Calculated properties

With r2SCAN+rVV10, we obtain for the ligand transfer F* + HI → I* + HF, which hands I to a top Al atom (originally bonded to 2 O and 2 F) on fluorinated alpha-Al2O3(0001), 10.2 F/nm² (lateral cell area of 1.37 nm²) (remark: not checked against measurements; the starting site has a lower form) an energy of the most strongly bound state found (relative to the separated reactants) of -0.60 eV and a reaction energy (from the most strongly bound state found to the separated products) of 0.89 eV.